HSE06+SOC run on orthorhombic MoO₃ in Pnma, electron carriers finished: Seebeck coefficient at 300 K (doping 1e+18 per cm³) = -605 μV/K, Seebeck coefficient at 300 K (doping 1e+19 per cm³) = -409 μV/K, Seebeck coefficient at 300 K (doping 1e+20 per cm³) = -224 μV/K, Seebeck coefficient at 300 K (doping 1e+21 per cm³) = -58 μV/K